Compound; Symmetry; System; Functional; Remark; Net moment [μB/atom]; experiment
Ni3Fe; Pmmn; -; DFT (PBEsol); -; 1.1; Fe0.25Ni0.75 (Pm-3m): saturation moment per atom 1.22 μB (single crystal, 300 K, atomically ordered, volume magnetization)
Ba2CaOsO6; Fm-3m; (110) surface, 6.0 Å film; DFT (PBE); -; 0.2; -
CuCo₂ (1 0 0) surface; No. 139; film thickness 3.8 Å; DFT (PBE); -; 1.2; -
PdCo₄ (0 1 0) surface; No. 71; film thickness 3.5 Å; DFT (PBE); -; 1.6; -
PtIrMn₂; No. 12; -; DFT (PBE); not the ground state; 0.9; -
VTaN₂ (112̄0) surface; No. 187; film thickness 5.7 Å; DFT (r2SCAN); -; 0.2; -
NiFe; -; (110) film, about 9 Å thick ({100} on the underlying cubic axes), with Mn for the outermost Fe; DFT (PBE); -; 1.9; -
VNbO4; I-4m2; (100) surface, 5.8 Å film; DFT (PBE); -; 0.3; -